[HSE06] Ba6Se3TeS2 (C2/m), -3% (001) biaxial strain, out-of-plane dimension fixed: theoretical minimum direct band gap = 2.492 eV
[QSGW] AuBiS2 (R-3m), biaxially strained by +1.5% in the (0001) plane: theoretical minimum direct band gap = 2.603 eV